First-principles data

PBE0@PBE predicts that a 2D sheet of Sn2ZrPtS4Se4 (+3% in-plane uniaxial strain perpendicular to the shortest lattice vector) has a theoretical E_gap of 1.57 eV.